DFT results

formula & system & method & remark & area-normalised count of contacts from film aluminum to electrode iridium [per nm²] & shortest contact distance between film Al and electrode Ir atoms [Å] & mean contact distance d(Al_film–Ir_electrode) [Å] & area-normalised count of contacts from film nitrogen to electrode strontium [per nm²] & shortest contact distance between film N and electrode Sr atoms [Å] & mean contact distance d(N_film–Sr_electrode) [Å] \\
\hline
a shorted capacitor of wurtzite AlN (0001) between IrO2-ended SrIrO3(001) electrodes & 8 cation planes thick, cubic perovskite SrIrO3 strained to fit the film, single domain, at the interface that the polarization points toward & r2SCAN+rVV10 & not checked against measurements; an electrode reconstructed; an interface reacted & 12.0 & 2.41 & 2.79 & 1.3 & 2.77 & 2.77 \\